rhombohedral Bi<sub>2</sub>MgSe<sub>4</sub> (space group R-3m), p-type transport; HSE06 + spin-orbit coupling; Seebeck coefficient at 900 K (doping 1e+21 per cm³): 122 μV/K
β-lanthanum scandium borate, electron carriers; HSE06 + spin-orbit coupling (remark: The electrons are so heavy that they may hop rather than move in bands, which the calculation assumes); Seebeck coefficient at 900 K (doping 1e+18 per cm³): -847 μV/K; Seebeck coefficient at 900 K (doping 1e+19 per cm³): -648 μV/K; Seebeck coefficient at 900 K (doping 1e+20 per cm³): -450 μV/K; Seebeck coefficient at 900 K (doping 1e+21 per cm³): -250 μV/K
monoclinic BiInS<sub>2</sub> (space group C2/c), electron carriers; r²SCAN + spin-orbit coupling (remark: The undoped crystal's own electrons and holes change the coefficient by 10 μV/K or more up to 10²¹ per cm³ at 300 K, up to 10²¹ at 600 K and up to 10²¹ at 900 K, and the second set's often at heavier doping and lower temperature too. Those values hang on the overlap, and on giving electrons and holes the same relaxation time. r2SCAN can close a real gap. HSE06 gives these bands no gap); Seebeck coefficient at 900 K (doping 1e+21 per cm³): 0 μV/K
tetragonal copper magnesium tin selenide (Cu<sub>2</sub>MgSnSe<sub>4</sub>) (space group I-42m), p-type transport; HSE06 + spin-orbit coupling; Seebeck coefficient at 900 K (doping 1e+18 per cm³): 615 μV/K; Seebeck coefficient at 900 K (doping 1e+19 per cm³): 504 μV/K; Seebeck coefficient at 900 K (doping 1e+20 per cm³): 313 μV/K; Seebeck coefficient at 900 K (doping 1e+21 per cm³): 151 μV/K
tetragonal Hf<sub>3</sub>Ir<sub>5</sub>B<sub>2</sub> (space group P4/mbm), electron carriers; HSE06 + spin-orbit coupling; Seebeck coefficient at 900 K (doping 1e+18 per cm³): -3 μV/K; Seebeck coefficient at 900 K (doping 1e+19 per cm³): -3 μV/K; Seebeck coefficient at 900 K (doping 1e+20 per cm³): -3 μV/K; Seebeck coefficient at 900 K (doping 1e+21 per cm³): -1 μV/K
tetragonal Ca<sub>11</sub>Si<sub>4</sub>O<sub>18</sub>S (space group I4/mmm), p-type transport; HSE06 + spin-orbit coupling (remark: The holes are so heavy that they may hop rather than move in bands, which the calculation assumes); Seebeck coefficient at 900 K (doping 1e+18 per cm³): 834 μV/K; Seebeck coefficient at 900 K (doping 1e+19 per cm³): 635 μV/K; Seebeck coefficient at 900 K (doping 1e+20 per cm³): 437 μV/K; Seebeck coefficient at 900 K (doping 1e+21 per cm³): 240 μV/K
γ-Ba<sub>4</sub>Ta<sub>2</sub>O<sub>9</sub> (space group P6<sub>3</sub>/m), electron carriers; r²SCAN + spin-orbit coupling; Seebeck coefficient at 900 K (doping 1e+18 per cm³): -740 μV/K; Seebeck coefficient at 900 K (doping 1e+19 per cm³): -542 μV/K; Seebeck coefficient at 900 K (doping 1e+20 per cm³): -344 μV/K; Seebeck coefficient at 900 K (doping 1e+21 per cm³): -153 μV/K
SrBi2Ta2O9 (space group I4/mmm), holes; HSE06 + spin-orbit coupling; Seebeck coefficient at 900 K (doping 1e+18 per cm³): 828 μV/K; Seebeck coefficient at 900 K (doping 1e+19 per cm³): 629 μV/K; Seebeck coefficient at 900 K (doping 1e+20 per cm³): 431 μV/K; Seebeck coefficient at 900 K (doping 1e+21 per cm³): 233 μV/K
orthorhombic CuInSeS (space group I2<sub>1</sub>2<sub>1</sub>2<sub>1</sub>), p-type transport; HSE06 + spin-orbit coupling; Seebeck coefficient at 900 K (doping 1e+18 per cm³): 672 μV/K; Seebeck coefficient at 900 K (doping 1e+19 per cm³): 530 μV/K; Seebeck coefficient at 900 K (doping 1e+20 per cm³): 335 μV/K; Seebeck coefficient at 900 K (doping 1e+21 per cm³): 156 μV/K
CsOH (space group Pnma), electrons; HSE06 + spin-orbit coupling; Seebeck coefficient at 900 K (doping 1e+18 per cm³): -566 μV/K; Seebeck coefficient at 900 K (doping 1e+19 per cm³): -372 μV/K; Seebeck coefficient at 900 K (doping 1e+20 per cm³): -206 μV/K; Seebeck coefficient at 900 K (doping 1e+21 per cm³): -90 μV/K
orthorhombic YWC<sub>2</sub> (space group Pnma), electron carriers; HSE06 + spin-orbit coupling; Seebeck coefficient at 900 K (doping 1e+18 per cm³): 0 μV/K; Seebeck coefficient at 900 K (doping 1e+19 per cm³): 0 μV/K; Seebeck coefficient at 900 K (doping 1e+20 per cm³): 0 μV/K; Seebeck coefficient at 900 K (doping 1e+21 per cm³): -1 μV/K
orthorhombic zinc metasilicate (ZnSiO<sub>3</sub>) (space group Ibam), p-type transport; HSE06 + spin-orbit coupling (remark: The holes are so heavy that they may hop rather than move in bands, which the calculation assumes); Seebeck coefficient at 900 K (doping 1e+18 per cm³): 921 μV/K; Seebeck coefficient at 900 K (doping 1e+19 per cm³): 723 μV/K; Seebeck coefficient at 900 K (doping 1e+20 per cm³): 524 μV/K; Seebeck coefficient at 900 K (doping 1e+21 per cm³): 327 μV/K
alpha-Na<sub>2</sub>MgPb, p-type transport; HSE06 + spin-orbit coupling; Seebeck coefficient at 900 K (doping 1e+20 per cm³): 7 μV/K
SrIn2N2 (space group P63/mmc), holes; HSE06 + spin-orbit coupling; Seebeck coefficient at 900 K (doping 1e+21 per cm³): 112 μV/K
margarite (CaAl<sub>4</sub>Si<sub>2</sub>O<sub>10</sub>(OH)<sub>2</sub>), electron carriers; r²SCAN + spin-orbit coupling; Seebeck coefficient at 900 K (doping 1e+18 per cm³): -530 μV/K; Seebeck coefficient at 900 K (doping 1e+19 per cm³): -333 μV/K; Seebeck coefficient at 900 K (doping 1e+20 per cm³): -151 μV/K
hexagonal zinc sulphide (ZnS) (space group P6<sub>3</sub>mc), electron carriers; HSE06 + spin-orbit coupling; Seebeck coefficient at 900 K (doping 1e+18 per cm³): -431 μV/K; Seebeck coefficient at 900 K (doping 1e+19 per cm³): -239 μV/K; Seebeck coefficient at 900 K (doping 1e+20 per cm³): -85 μV/K
hexagonal aluminum monoselenide (AlSe) (space group P6<sub>3</sub>/mmc), p-type transport; r²SCAN + spin-orbit coupling; Seebeck coefficient at 900 K (doping 1e+21 per cm³): 86 μV/K
Ge5Te4Se (space group C2/m), holes; HSE06 + spin-orbit coupling; Seebeck coefficient at 900 K (doping 1e+18 per cm³): 111 μV/K
rhombohedral tin(IV) sulfide (SnS<sub>2</sub>) (space group R-3m), p-type transport; HSE06 + spin-orbit coupling; Seebeck coefficient at 900 K (doping 1e+18 per cm³): 845 μV/K; Seebeck coefficient at 900 K (doping 1e+19 per cm³): 646 μV/K; Seebeck coefficient at 900 K (doping 1e+20 per cm³): 448 μV/K; Seebeck coefficient at 900 K (doping 1e+21 per cm³): 253 μV/K
orthorhombic Sr<sub>3</sub>SiO (space group Pnma), p-type transport; r²SCAN + spin-orbit coupling (remark: The undoped crystal's own electrons and holes change the coefficient by 10 μV/K or more up to 10¹⁸ per cm³ at 600 K and up to 10¹⁹ at 900 K, and the second set's often at heavier doping and lower temperature too. Those values hang on the gap, and on giving electrons and holes the same relaxation time. r2SCAN usually makes a gap too narrow. HSE06 gives these bands a gap of 0.71 eV); Seebeck coefficient at 900 K (doping 1e+21 per cm³): 79 μV/K
rhombohedral Bi<sub>2</sub>GeS<sub>4</sub> (space group R-3m), electron carriers; r²SCAN + spin-orbit coupling (remark: The undoped crystal's own electrons and holes change the coefficient by 10 μV/K or more up to 10¹⁸ per cm³ at 600 K and up to 10¹⁹ at 900 K, and the second set's often at heavier doping and lower temperature too. Those values hang on the gap, and on giving electrons and holes the same relaxation time. r2SCAN usually makes a gap too narrow. HSE06 gives these bands a gap of 0.73 eV); Seebeck coefficient at 900 K (doping 1e+18 per cm³): -18 μV/K
orthorhombic RuSbAs (space group Pmn2<sub>1</sub>), p-type transport; HSE06 + spin-orbit coupling; Seebeck coefficient at 900 K (doping 1e+18 per cm³): 232 μV/K; Seebeck coefficient at 900 K (doping 1e+19 per cm³): 516 μV/K; Seebeck coefficient at 900 K (doping 1e+20 per cm³): 361 μV/K; Seebeck coefficient at 900 K (doping 1e+21 per cm³): 182 μV/K
enstatite (magnesium metasilicate), p-type transport; DFT-HSE06 (remark: The holes are so heavy that they may hop rather than move in bands, which the calculation assumes); Seebeck coefficient at 900 K (doping 1e+18 per cm³): 798 μV/K; Seebeck coefficient at 900 K (doping 1e+19 per cm³): 599 μV/K; Seebeck coefficient at 900 K (doping 1e+20 per cm³): 401 μV/K; Seebeck coefficient at 900 K (doping 1e+21 per cm³): 200 μV/K
monoclinic magnesium hydrogen selenite (Mg(HSeO<sub>3</sub>)<sub>2</sub>) (space group P2<sub>1</sub>/c), electron carriers; HSE06 + spin-orbit coupling; Seebeck coefficient at 900 K (doping 1e+18 per cm³): -735 μV/K; Seebeck coefficient at 900 K (doping 1e+19 per cm³): -537 μV/K; Seebeck coefficient at 900 K (doping 1e+20 per cm³): -341 μV/K; Seebeck coefficient at 900 K (doping 1e+21 per cm³): -158 μV/K
high-pressure orthorhombic iron tetraphosphide, electron carriers; HSE06 + spin-orbit coupling; Seebeck coefficient at 900 K (doping 1e+18 per cm³): -717 μV/K; Seebeck coefficient at 900 K (doping 1e+19 per cm³): -519 μV/K; Seebeck coefficient at 900 K (doping 1e+20 per cm³): -327 μV/K; Seebeck coefficient at 900 K (doping 1e+21 per cm³): -166 μV/K
monoclinic AuSb<sub>2</sub>S<sub>2</sub> (space group P2<sub>1</sub>/m), electron carriers; r²SCAN + spin-orbit coupling (remark: The undoped crystal's own electrons and holes change the coefficient by 10 μV/K or more up to 10²¹ per cm³ at 300 K, up to 10²¹ at 600 K and up to 10²¹ at 900 K, and the second set's often at heavier doping and lower temperature too. Those values, of which some even have their sign reversed, hang on the overlap, and on giving electrons and holes the same relaxation time. r2SCAN can close a real gap. HSE06 gives these bands no gap); Seebeck coefficient at 900 K (doping 1e+18 per cm³): 5 μV/K; Seebeck coefficient at 900 K (doping 1e+19 per cm³): 5 μV/K; Seebeck coefficient at 900 K (doping 1e+20 per cm³): 5 μV/K
tetragonal ZrCuSiP (space group P4/nmm), p-type transport; HSE06 + spin-orbit coupling; Seebeck coefficient at 900 K (doping 1e+21 per cm³): -5 μV/K
monoclinic InAsTe<sub>3</sub> (space group P2<sub>1</sub>/m), p-type transport; r²SCAN + spin-orbit coupling (remark: The undoped crystal's own electrons and holes change the coefficient by 10 μV/K or more up to 10²⁰ per cm³ at 300 K, up to 10²¹ at 600 K and up to 10²¹ at 900 K, and the second set's often at heavier doping and lower temperature too. Those values, of which some even have their sign reversed, hang on the overlap, and on giving electrons and holes the same relaxation time. r2SCAN can close a real gap. HSE06 gives these bands a gap of 0.09 eV); Seebeck coefficient at 900 K (doping 1e+20 per cm³): -16 μV/K
monoclinic ZnSiP (space group C2/m), p-type transport; HSE06 + spin-orbit coupling; Seebeck coefficient at 900 K (doping 1e+18 per cm³): -16 μV/K
cubic TiFeCoGa (space group F-43m), electron carriers; HSE06 + spin-orbit coupling; Seebeck coefficient at 900 K (doping 1e+18 per cm³): -173 μV/K
Bi2Ge3Te6 (space group R3m), electrons; HSE06 + spin-orbit coupling; Seebeck coefficient at 900 K (doping 1e+19 per cm³): -25 μV/K
cubic Mg<sub>6</sub>PdO<sub>8</sub> (space group Fm-3m), p-type transport; HSE06 + spin-orbit coupling (remark: The holes are so heavy that they may hop rather than move in bands, which the calculation assumes); Seebeck coefficient at 900 K (doping 1e+18 per cm³): 960 μV/K; Seebeck coefficient at 900 K (doping 1e+19 per cm³): 762 μV/K; Seebeck coefficient at 900 K (doping 1e+20 per cm³): 563 μV/K; Seebeck coefficient at 900 K (doping 1e+21 per cm³): 367 μV/K